Computed values

- RbOCN (space group Ima2, #46): DFT (r2SCAN) bulk modulus B 22 GPa
- Pmn21 Cu2ZnSiS4(110) on R-3m RbTbSe2(10-14), fit 2: r²SCAN+rVV10 work per unit area to separate the interface into two free surfaces 0.448 J m⁻², shortest nearest-neighbor distance across the interface 2.47 Å, interface dipole 0.804 eV
- PtSSe/HfSe2 vdW heterojunction: r²SCAN+rVV10 interlayer adhesion energy 14.4 meV/Å^2, interfacial distance 3.46 Å, interface dipole -0.0334 eV
- orthorhombic BaSiN2(010) deposited on tetragonal Si3Ge(112) [diamond structure (110)]: r²SCAN+rVV10 work per unit area to separate the interface into two free surfaces 0.552 J m⁻², shortest nearest-neighbor distance across the interface 3.50 Å, interface dipole -3.31 eV
- hexagonal NdGa2(0001) deposited on β-Lu2Si2O7(010): r²SCAN+rVV10 shortest nearest-neighbor distance across the interface 2.41 Å, interface dipole 2.56 eV
- δ-NbN(100) deposited on rhombohedral MoS2(0001): r²SCAN+rVV10 (remark: this method failed a lab check: work of separation) work per unit area to separate the interface into two free surfaces 0.885 J m⁻²
- PtO2/InSe vdW heterojunction: r²SCAN+rVV10 interlayer adhesion energy 14.0 meV/Å^2, interfacial distance 3.01 Å, interface dipole 0.138 eV
- cubic La2O3(110) deposited on cubic AlP(110): r²SCAN+rVV10 work per unit area to separate the interface into two free surfaces 1.98 J m⁻², shortest nearest-neighbor distance across the interface 1.78 Å, interface dipole -3.39 eV
- monolayer MoSe2 contacted by As(0001): r²SCAN+rVV10 work of adhesion W_adh for rigid separation 0.261 J m⁻², vertical separation dz at the interface 3.58 Å, work function Φ of the contact 4.38 eV, E_vac(with sheet) − E_vac(without sheet) -0.0124 eV
- fcc Co(110)/tetragonal CaMoO4(112): r²SCAN+rVV10 with HSE06 band edges (remark: this method failed a lab check: a barrier's change between two metals on one substrate) n-SBH 0.531 eV, p-SBH 4.29 eV
- fcc Ag(100)/tetragonal SrTiN2(001): r²SCAN+rVV10 with HSE06 band edges (remark: this method failed a lab check: a barrier's change between two metals on one substrate) n-SBH 0.835 eV, p-SBH 1.08 eV
- Fm-3m Ag(111) on P-3m1 ZrS2(0001): r²SCAN+rVV10 (remark: this method failed a lab check: work of separation) work per unit area to separate the interface into two free surfaces 0.803 J m⁻²